DFT results

Crystal & System & Functional & Remark & Relaxation volume of the defect with charge +1, electron chemical potential at the VBM [Å^3] & Relaxation volume ΔV$_{rel}$ of the +1 charge state, Fermi energy at the conduction band edge [Å^3] & Sensitivity of the defect formation energy to biaxial tensile strain in the (001) plane, charge state +1, electron chemical potential at the VBM [meV/%] & dE_f/dε for uniaxial stress ∥ [100] (ε > 0 in tension, q = +1, E$_{F}$ = E$_{VBM}$, min. over orientations) [meV/%] & max ∂E$_{form}$/∂ε for [100] uniaxial stress, tension positive, maximum taken over orientations, charge state q = +1, ε$_{F}$ = VBM [meV/%] \\
\hline
hexagonal La$_{2}$O$_{3}$ & Zr$_{\mathrm{La}}$ center, most favourable atomic arrangement for each defect charge & DD-r2SCAN & not checked against measurements & -9.5 & -9.0 & 127 & 4 & 65 \\